Computed values

CaGe3Se4 in Pm was studied in B3LYP, where its magnetization M equals 0.00 Bohr magnetons per atom.
Within r2SCAN, Mn3B4 in Immm is found to have a magnetization M of 1.00 Bohr magnetons per atom.
TiZnAl6 in P4/mmm was studied in r2SCAN, where its magnetization M equals 0.00 Bohr magnetons per atom.
Within HSE06, AlN in F-43m is found to have a magnetization M of 0.00 Bohr magnetons per atom.